- KGaGeSe3S [P1]: PBEsol+D3(BJ) mean electron effective mass 0.68 electron masses